Computed values

With HISS, we obtain for GaInAg2Au8 (space group C2/m, #12) (C2/m order) a density of states within about 0.4 eV of the Fermi level of 0.235 states/eV per atom. With rev-vdW-DF2, we obtain for HfZrV2S4Se4 (space group C2/m) a density of states within about 0.4 eV of the Fermi level of 0.459 states/eV per atom, a spin polarisation near the Fermi level of 61.35 % and a largest spin moment on one atom of 1.168 μB. With DFT-HSE06, we obtain for Fe14AlSi (space group Cmmm) a density of states within about 0.4 eV of the Fermi level of 0.403 states/eV per atom, a spin polarisation near the Fermi level of -43.91 % and a largest spin moment on one atom of 3.087 μB. With DFT-HSE06, we obtain for Au3CuNi2Pt6Ir4 (space group P1, #1) a density of states within about 0.4 eV of the Fermi level of 0.656 states/eV per atom. With DFT-r2SCAN, we obtain for Pt3SnTe8 (space group P2/m, #10) (-1.5% biaxial strain in the (010) plane) a density of states within about 0.4 eV of the Fermi level of 0.319 states/eV per atom, an energy relative to the unstrained cell of 3.337 meV/atom and a mean in-plane stress, positive in tension of -1.285 GPa. With DFT-PBEsol, we obtain for YWO4 (space group I41/a) a density of states within about 0.4 eV of the Fermi level of 0.593 states/eV per atom. With rSCAN, we obtain for Pt5SSe4Te5 (space group P3m1) (+1% biaxial strain in the (0001) plane, other dimensions held) a density of states within about 0.4 eV of the Fermi level of 0.346 states/eV per atom. Calculations on Ni8Pt2FeMn5 (space group P-1, #2) (-1% biaxial strain in the (001) plane) with DFT-r2SCAN yield a density of states within about 0.4 eV of the Fermi level of 0.533 states/eV per atom, a spin polarisation near the Fermi level of -39.09 % and a largest spin moment on one atom of 3.775 μB. With LDA+SOC, we obtain for NiFeBaP2 (space group F222, #22) a density of states within about 0.4 eV of the Fermi level of 0.741 states/eV per atom, a largest spin moment on one atom of 0.856 μB and a largest orbital moment on one atom, in size of 0.001 μB. Calculations on MoW2NbS8 (space group P3m1, #156) (-2.4% uniaxial strain along [1-100]) with rVV10 yield a density of states within about 0.4 eV of the Fermi level of 0.209 states/eV per atom, an energy relative to the unstrained cell of 6.485 meV/atom and a uniaxial stress, positive in tension of -4.661 GPa. Calculations on Bi3La6PTe2 (space group C2/m, #12) with DFT (LDA) yield a density of states within about 0.4 eV of the Fermi level of 0.346 states/eV per atom. Calculations on TaPd3TeSe7 (space group Pm, #6) with DFT (LDA) yield a density of states within about 0.4 eV of the Fermi level of 0.409 states/eV per atom.